crystal; space group; functional; hole polaron effective mass [m_0]
orthorhombic Rb2PdTe2; #71; r²SCAN+rVV10 and r²SCAN; 1.1
orthorhombic ZnAlON; #29; DFT-r2SCAN; 3.1
orthorhombic HgCdS2; #31; r²SCAN+rVV10 and r²SCAN; 0.78
orthorhombic aluminum thiophosphate; #16; r²SCAN+rVV10 and r²SCAN; 2.4
monoclinic Cu2Ga2Se3S; #5; DFT-r2SCAN; 0.51
Mg3In2Se6; R3; r²SCAN+rVV10 and r²SCAN; 1.6
SrHfN2; P4/nmm; DFT-r2SCAN; 1.1
CdIn4P4S; R3m; r²SCAN+rVV10 and r²SCAN; 0.75
rhombohedral aluminum arsenite; #148; r²SCAN+rVV10 and r²SCAN; 2.1
wolframite-type indium vanadate; #13; DFT-r2SCAN; 3.1
Cd3Se2S; Cc; r²SCAN+rVV10 and r²SCAN; 0.91
Sr3CaSb2S; Immm; r²SCAN+rVV10 and r²SCAN; 1.0
orthorhombic Cd3TeS2; #43; r²SCAN+rVV10 and r²SCAN; 0.80
monoclinic KLaSiSe4; #4; r²SCAN+rVV10 and r²SCAN; 1.7
rhombohedral CsMgH3; #166; DFT-r2SCAN; 2.5
cubic ZrAuIn; #216; DFT-r2SCAN; 1.1
YBiSe3; P21/m; r²SCAN+rVV10 and r²SCAN; 1.0
Ti2Pt2AlSb; I-42d; DFT-r2SCAN; 2.3
orthorhombic ZnSiAsP; #24; DFT-r2SCAN; 0.41
orthorhombic LaZn3As3; #62; DFT-r2SCAN; 0.50
tetragonal Cu2GaAlS4; #82; DFT-r2SCAN; 1.2
triclinic BiZn2VO6; #2; DFT-r2SCAN; 15
Ti2Ni2GaSb; I-42d; DFT-r2SCAN; 1.5
orthorhombic Cd4Te3Se; #25; r²SCAN+rVV10 and r²SCAN; 0.44